DFT results

compound; system; theory; remark; ε(-1/-2) − E_VBM, Si [eV]
Si vacancy near the SiO2/Si(001) interface (model 3); depth 3.4 Å in Si (interface 1), site coordinated by 4 Si; HISS; "one site in one model; one charge is only metastable; includes a wider rearrangement of the stack; the same calculation in HSE06 missed its lab check"; 1.64